Calculated properties

Crystal & Symmetry & Case & Functional & Remark & Result \\
\hline
NbC & Fm-3m & in shear on (110) along [1-10], other stresses relaxed & r²SCAN & not checked against measurements; approximate; only a few wavevectors were tested & soft-phonon-limited theoretical strength (true stress) 23.0 GPa; engineering shear strain at which the crystal first becomes unstable 9.3 % \\
F$_2$Sr & Fm-3m & CaF2-type, under pure shear stress on (111) along [11-2] & r²SCAN & not checked against measurements; approximate; only a few wavevectors were tested & soft-phonon-limited theoretical strength (true stress) 8.65 GPa; engineering shear strain at which the crystal first becomes unstable 23.2 % \\
CW & P-6m2 & WC structure, (11-20) biaxial tension, equal in-plane strains, zero out-of-plane normal stress & r²SCAN & not checked against measurements; approximate; only a few wavevectors were tested & ideal strength (true stress, limited by elastic instability) 62.8 GPa; in-plane equibiaxial strain ΔL/L$_0$ at which the lattice first becomes unstable 10.2 % \\
Fe & Im-3m & fully relaxed (110)[001] shear deformation & PBEsol & not checked against measurements; approximate; only a few wavevectors were tested & ideal strength (true stress, limited by elastic instability) 19.0 GPa; engineering shear strain at which the crystal first becomes unstable 22.6 % \\
Al$_2$Pt & Fm-3m & CaF2 prototype, biaxial strain ε$_{xx}$ = ε$_{yy}$ > 0 with σ$_{zz}$ = 0, z normal to (100) & r²SCAN & not checked against measurements; approximate; only a few wavevectors were tested & ideal strength (true stress, limited by elastic instability) 17.9 GPa; in-plane equibiaxial strain ΔL/L$_0$ at which the lattice first becomes unstable 11.5 % \\